Calculated properties

Formula; System; Theory; Remark; Log10 of the uptake rate on Mo(110) over that on Si3N4 (150 °C); Log10 of the uptake rate on Mo(110) over that on Si3N4 (250 °C); Log10 of the uptake rate on Mo(110) over that on Si3N4 (350 °C)
bare Mo(110) surface versus an amorphous Si3N4 surface with 4.3 NH2 per nm² and 4.3 NH per nm²; "initial uptake of tetrakis(dimethylamido)molybdenum after the inhibitor bis(dimethylamino)dimethylsilane (100 Pa; a full layer wherever it stays), p_precursor = 10 Pa"; transition-state theory on rev-vdW-DF2//r²SCAN+rVV10 (no better than guessing on published processes); "this method missed its lab check on sticking probabilities; first steps on ideal surfaces, not a film's selectivity; one patch of a glass that a learned potential made; the reference surface relaxed to a lower form; the slab has a lower form; this approach missed its lab check on selectivity; uptake on Mo(110) may be too high"; -16.1; -13.5; -11.8